DFT results

DFT-r2SCAN predicts that olivine FeLiO₄P (element: Li) has a mean binding energy of the Li of 2.89 eV per atom, a mean voltage for removing all the Li of 2.89 V and a swelling with the Li, against the emptied crystal of 4.5 %.